First-principles data

triclinic In$_2$Si$_2$S$_3$O$_3$ (space group P1, triclinic), +1% [001] uniaxial strain by hybrid DFT (HSE06) → calculated band gap 2.69 eV
tetragonal GaCuHf$_4$ (space group I422, tetragonal), with the lattice vectors of Ta$_4$CuGa by hybrid DFT (HSE06) → calculated band gap 0.00 eV
tetragonal AuRb$_2$Cl (space group P4/mmm, tetragonal) by DFT (PBEsol) → calculated band gap 1.31 eV
orthorhombic AgK$_3$Cl$_4$ (space group Cmmm, orthorhombic), with the lattice vectors of K$_3$NaCl$_4$ by DD-PBE0 → calculated band gap 6.55 eV